Simulation summary

Hg<sub>2</sub>MgTe<sub>3</sub> (Imm2, #44), (010)-oriented surface, 13.8 Å film
functional: DFT-HSE06
surface energy γ: 0.13 J/m²

Al<sub>2</sub>Ti<sub>6</sub>C (Fm-3m, #225), (111)-oriented surface, 18.9 Å film
functional: rev-vdW-DF2
remark: doubtful: it includes the strain energy of another functional's geometry
surface energy γ: 2.10 J/m²

Rh<sub>6</sub>VTi<sub>5</sub> (Immm, #71), (001)-oriented surface, 12.1 Å film
functional: DFT-HSE06
remark: doubtful: it includes the strain energy of another functional's geometry
surface energy γ: 2.33 J/m²

Pd<sub>5</sub>Se<sub>2</sub> (C2/c, #15), (001)-oriented surface, 8.2 Å film
functional: r2SCAN+SOC
remark: doubtful: it includes the strain energy of another functional's geometry
surface energy γ: 0.89 J/m²

In<sub>3</sub>ScS<sub>6</sub> (P2<sub>1</sub>/m, #11), (010)-oriented surface, 5.7 Å film
functional: r2SCAN+D3(BJ)-ATM
surface energy γ: 0.59 J/m²

SnAs (P63/mmc), (10-10) surface, 3.4 Å film
functional: DFT-HSE06
remark: doubtful: it includes the strain energy of another functional's geometry
surface energy γ: 0.57 J/m²

ZnCd<sub>4</sub>Te<sub>5</sub> (Cm, #8), (010)-oriented surface, 9.0 Å film
functional: DFT-HSE06
surface energy γ: 0.23 J/m²

Zr2MoGe2 (P4/mbm), (100) surface, 10.2 Å film
functional: DFT-r2SCAN
surface energy γ: 2.36 J/m²

Ni<sub>3</sub>Pd<sub>2</sub>Co<sub>2</sub> (Imm2, #44), (010)-oriented surface, 8.8 Å film
functional: DFT (LDA)
remark: doubtful: it includes the strain energy of another functional's geometry
surface energy γ: 2.92 J/m²

CuPdSr<sub>2</sub>As<sub>2</sub> (P-6m2, #187), (11-20)-oriented surface, 6.3 Å film
functional: DFT-r2SCAN
surface energy γ: 1.04 J/m²

Mg3PdAl3Ge2 (P-62m), (10-10) surface, 5.8 Å film
functional: DFT (LDA)
remark: doubtful: it includes the strain energy of another functional's geometry
surface energy γ: 1.13 J/m²

CdK<sub>2</sub>GeSe<sub>4</sub> (I-4, #82), (100)-oriented surface, 7.5 Å film
functional: DFT-r2SCAN
surface energy γ: 0.24 J/m²

BiCa<sub>2</sub>F (P2<sub>1</sub>/c, #14), (001)-oriented surface, 3.4 Å film
functional: r2SCAN+SOC
remark: doubtful: it includes the strain energy of another functional's geometry
surface energy γ: 0.48 J/m²

Cd<sub>2</sub>GeSe<sub>4</sub> (I-42m, #121), (101)-oriented surface, 15.7 Å film
functional: DFT-r2SCAN
surface energy γ: 0.27 J/m²

Zn<sub>4</sub>AuPt<sub>3</sub> (P4/mmm, #123), (110)-oriented surface, 6.0 Å film
functional: r2SCAN+SOC
remark: doubtful: it includes the strain energy of another functional's geometry
surface energy γ: 1.57 J/m²

Ni<sub>2</sub>Pt<sub>4</sub>Fe<sub>3</sub> (C2/m, #12), (100)-oriented surface, 3.9 Å film
functional: EAM (force field)
surface energy γ: 2.71 J/m²

Sn<sub>2</sub>Au<sub>3</sub> (Fdd2, #43), (100)-oriented surface, 8.6 Å film
functional: OFR2
remark: doubtful: it includes the strain energy of another functional's geometry
surface energy γ: 0.56 J/m²

WCoP<sub>2</sub> (P6<sub>3</sub>/mmc, #194), (11-20)-oriented surface, 6.5 Å film
functional: DFT (LDA)
surface energy γ: 2.80 J/m²

Ga<sub>2</sub>Rh<sub>2</sub>Ge (P-3m1, #164), (10-10)-oriented surface, 3.6 Å film
functional: MACE-MPA-0 (machine-learned potential)
surface energy γ: 1.32 J/m²

Zn<sub>8</sub>Ag<sub>2</sub>Ir (Immm, #71), (001)-oriented surface, 5.7 Å film
functional: DFT (LDA)
remark: doubtful: it includes the strain energy of another functional's geometry
surface energy γ: 1.53 J/m²

CaPtSi (P213), (001) surface, 9.5 Å film
functional: r2SCAN+SOC
remark: doubtful: it includes the strain energy of another functional's geometry
surface energy γ: 1.38 J/m²

Al<sub>5</sub>Ni<sub>2</sub>Rh<sub>2</sub>Ir (P4/mmm, #123), (110)-oriented surface, 4.2 Å film
functional: DFT-PBEsol
surface energy γ: 2.05 J/m²

Sn<sub>12</sub>CuAu<sub>6</sub> (R-3, #148), (10-11)-oriented surface, 7.7 Å film
functional: TM
remark: doubtful: it includes the strain energy of another functional's geometry
surface energy γ: 0.69 J/m²

BiGaCsH (P3m1, #156), (11-20)-oriented surface, 11.3 Å film
functional: AM05
remark: doubtful: it includes the strain energy of another functional's geometry
surface energy γ: 0.30 J/m²

Cu<sub>2</sub>Pt (I4<sub>1</sub>/amd, #141), (001)-oriented surface, 11.1 Å film
functional: PET-OMat-S (machine-learned potential)
surface energy γ: 1.73 J/m²

Y3PdZn3Si2 (P-62m), (10-10) surface, 5.9 Å film
functional: PET-OMat-S (machine-learned potential)
surface energy γ: 1.30 J/m²

Mo<sub>2</sub>SiGe<sub>3</sub> (Cm, #8), (010)-oriented surface, 4.9 Å film
functional: DFT-r2SCAN
surface energy γ: 2.01 J/m²

AuCaSb (P6<sub>3</sub>mc, #186), (10-10)-oriented surface, 16.1 Å film
functional: PET-OMAD-S (machine-learned potential)
surface energy γ: 0.91 J/m²

AlBiTe<sub>3</sub> (P2<sub>1</sub>/m, #11), (010)-oriented surface, 16.6 Å film
functional: DFT-r2SCAN
remark: doubtful: it includes the strain energy of another functional's geometry
surface energy γ: 0.14 J/m²

Al<sub>2</sub>In<sub>3</sub>P<sub>5</sub> (C2/m, #12), (110)-oriented surface, 14.1 Å film
functional: DFT-PBEsol
surface energy γ: 0.81 J/m²

ZnCsAs (P-6m2, #187), (11-20)-oriented surface, 8.4 Å film
functional: PET-OMat-S (machine-learned potential)
surface energy γ: 0.23 J/m²

Ca<sub>3</sub>Sr<sub>4</sub> (I4/mmm, #139), (101)-oriented surface, 9.1 Å film
functional: r2SCAN+SOC
remark: doubtful: it includes the strain energy of another functional's geometry
surface energy γ: 0.44 J/m²